Relaxed structures from a DFT study of these cases:
- H2 adsorbed on a full inhibitor layer of (dimethylamino)dimethyl(octyl)silane (bound by SiMe2(nOct)(NMe2) + H* → SiC10H23* + C2H7N; 2.8 per nm²) on amorphous SiO2 with 4.1 OH per nm²
- the reaction C10H23Si* + H2 → C10H24Si + H* at a full inhibitor layer of (dimethylamino)dimethyl(octyl)silane (bound by SiMe2(nOct)(NMe2) + H* → SiC10H23* + C2H7N; 2.8 per nm²) on amorphous SiO2 with 4.1 OH per nm²

They can include metastable forms and reference structures, such as a clean host or a free molecule. Learned potentials proposed many of the starting structures, and made any amorphous part.

A slab (C30H78O60Si32), relaxed in r2SCAN+rVV10 with the first 34 atoms held:
200
Lattice="12.0481 0 0 -0.1842 12.0409 0 0 0 37.5" pbc="T T F"
H 6.495 8.504 6
H 1.397 2.37 6.221
H 5.891 4.253 6.189
H 11.44 11.547 6.235
O 0.269 11.591 6.618
O 0.771 2.226 6.933
O 8.161 3.645 7.092
H 10.633 4.226 7.212
Si 6.606 3.958 7.436
Si 6.571 8.685 7.449
Si 0.771 0.764 7.654
O 7.192 10.182 7.743
H 2.94 4.14 7.884
Si 9.444 3.98 8.027
O 5.941 2.668 8.148
O 7.549 7.546 8.092
O 5.076 8.57 8.086
O 2.237 0.405 8.21
O 6.488 5.182 8.481
O 9.145 0.083 8.704
O 11.695 0.874 8.784
O 9.067 5.368 8.81
O 3.884 10.753 8.875
O 9.703 2.679 8.951
Si 7.654 6.183 8.968
Si 7.948 10.878 9.001
Si 3.326 0.06 9.347
Si 10.2 1.178 9.301
Si 4.285 9.267 9.312
O 8.806 9.659 9.647
O 2.968 8.441 9.835
O 6.863 11.426 10.101
O 5.329 9.28 10.562
O 2.308 11.819 10.685
Si 3.009 4.291 9.33
O 3.017 5.888 9.456
O 4.474 1.162 9.662
Si 5.366 2.514 9.672
O 4.377 3.74 9.991
O 1.793 3.594 10.149
O 7.304 6.435 10.531
Si 2.861 7.018 10.566
O 6.522 2.631 10.825
O 10.316 1.078 10.905
Si 9.201 9.458 11.209
O 1.418 6.8 11.268
O 10.699 9.961 11.459
O 11.715 3.245 11.553
O 4.145 7.024 11.571
Si 1.282 3.308 11.663
O 8.991 7.949 11.723
Si 7.104 11.458 11.711
O 9.035 3.15 11.816
Si 10.445 2.329 11.938
Si 4.953 8.406 11.91
Si 7.59 2.43 12.034
Si 7.638 7.085 11.968
Si 1.988 0.29 12.127
O 7.897 0.849 12.094
O 8.207 10.365 12.09
O 1.951 1.922 12.216
O 0.302 11.809 12.308
O 6.397 8.011 12.508
O 1.665 4.576 12.63
Si 1.153 6.126 12.72
O 5.858 11.214 12.717
O 3.927 9.243 12.839
Si 11.446 10.561 12.754
O 7.891 6.013 13.142
O 11.672 6.204 13.252
O 0.32 9.336 13.265
O 2.705 11.612 13.273
O 10.741 1.774 13.418
O 7.122 2.772 13.559
O 1.945 7.136 13.738
Si 3.326 10.267 13.942
O 10.41 11.17 13.859
Si 1.153 8.447 14.335
Si 5.948 11.198 14.367
Si 10.317 0.623 14.473
Si 8.253 6.272 14.714
O 8.787 0.978 14.841
Si 7.389 1.792 14.845
Si 11.216 6.551 14.8
O 9.687 7.032 14.773
H 7.18 9.36 14.834
O 6.242 0.667 14.896
O 2.267 9.474 14.897
O 7.171 10.322 14.94
O 4.524 10.684 14.918
H 1.088 2.729 15.216
H 2.305 4.013 15.275
O 7.143 7.26 15.38
O 0.065 7.821 15.356
O 8.481 4.918 15.535
H 7.842 4.217 15.738
O 11.473 5.271 15.709
O 11.204 0.775 15.824
C 1.611 3.423 15.879
H 11.724 0.018 16.097
O 7.244 2.674 16.193
H 4.511 5.817 16.432
H 2.203 2.824 16.578
H 5.909 4.766 16.644
H 4.595 8.738 16.556
Si 0.39 4.486 16.797
Si 6.501 7.181 16.928
C 5.42 5.663 17.022
H 9.358 8.308 16.986
H 1.904 6.375 17.12
H 10.588 2.93 17.194
C 5.436 8.664 17.247
H 5.983 9.607 17.212
H 7.455 11.835 17.308
H 4.838 1.077 17.506
H 9.057 0.703 17.831
Si 7.049 2.159 17.791
H 4.667 2.812 17.814
C 11.308 3.441 17.837
C 1.267 5.796 17.803
H 11.65 8.991 17.842
C 7.987 0.563 18.003
H 8.486 6.227 18.027
C 8.897 8.343 17.979
H 8.358 9.297 18.024
C 5.228 1.915 18.089
H 5.112 5.464 18.052
C 7.928 7.164 18.136
H 0.524 6.51 18.184
H 8.52 4.036 18.281
H 5.022 8.557 18.254
H 11.855 2.674 18.391
H 10.757 4.055 18.553
H 2.803 4.485 18.582
H 10.73 10.31 18.554
C 11.135 9.309 18.757
H 1.908 9.459 18.774
C 7.761 3.512 18.87
H 3.518 6.871 18.89
H 7.853 0.18 19.018
C 2.115 5.256 18.955
C 9.994 8.338 19.039
H 5.036 1.713 19.146
H 6.987 4.257 19.092
H 10.408 7.324 19.116
H 1.223 11.039 19.115
H 7.521 7.15 19.157
C 2.933 6.337 19.649
C 1.407 10.048 19.553
H 1.475 4.752 19.689
H 1.845 2.223 19.804
H 4.233 9.878 19.767
H 3.716 11.556 19.78
H 9.158 2.268 19.938
C 0.084 9.382 19.908
H 9.553 8.557 20.02
H 2.258 7.085 20.083
C 8.387 3.008 20.175
H 4.423 4.94 20.329
H 0.291 8.363 20.262
H 5.482 7.17 20.367
C 3.739 10.639 20.373
H 9.821 4.586 20.463
H 11.585 3.14 20.604
C 3.869 5.803 20.724
H 7.635 2.478 20.776
H 11.672 9.903 20.757
C 2.333 10.195 20.755
H 2.719 1.127 20.873
C 2.025 1.968 20.851
C 9.003 4.118 21.023
H 0.232 0.793 21.075
H 8.261 4.911 21.172
C 4.863 6.847 21.214
H 2.524 2.825 21.312
H 2.385 9.237 21.285
H 4.361 10.82 21.253
H 4.324 7.742 21.547
H 1.891 10.905 21.462
C 0.724 1.638 21.572
C 11.804 2.815 21.626
H 3.283 5.421 21.569
H 7.506 7.498 21.811
H 10.045 1.61 21.891
H 6.218 5.397 22.045
H 0.245 3.667 22.117
C 5.767 6.355 22.335
C 10.506 2.49 22.354
C 9.502 3.642 22.39
H 0.941 1.303 22.593
C 6.87 7.343 22.691
H 9.955 4.489 22.917
H 6.422 8.317 22.918
H 8.636 3.337 22.99
H 5.163 6.144 23.226
H 10.74 2.196 23.383
H 8.173 5.907 23.658
C 7.722 6.88 23.865
H 8.529 7.583 24.08
H 7.118 6.777 24.769

A molecule (C10H24Si), relaxed in r2SCAN+rVV10:
35
C10H24Si
Si -2.215 -1.155 -2.664
C -3.209 -1.809 -1.218
H -3.462 -2.861 -1.359
H -4.144 -1.254 -1.106
H -2.659 -1.724 -0.279
C -3.151 -1.406 -4.265
H -3.338 -2.465 -4.456
H -4.117 -0.897 -4.235
H -2.593 -1.009 -5.116
C 3.994 0.596 4.338
C 3.511 0.095 2.984
C 2.219 0.763 2.532
C 1.726 0.277 1.176
C 0.423 0.934 0.737
C -0.068 0.457 -0.623
C -1.384 1.102 -1.041
C -1.863 0.678 -2.434
H 4.916 0.102 4.647
H 3.244 0.416 5.111
H 4.185 1.671 4.311
H 4.286 0.264 2.229
H 3.358 -0.989 3.024
H 1.44 0.589 3.285
H 2.367 1.85 2.496
H 2.498 0.463 0.421
H 1.59 -0.811 1.208
H 0.555 2.022 0.714
H -0.351 0.739 1.49
H 0.696 0.666 -1.382
H -0.178 -0.634 -0.604
H -1.27 2.191 -1.004
H -2.152 0.856 -0.299
H -2.788 1.213 -2.682
H -1.131 0.99 -3.189
H -0.936 -1.92 -2.745
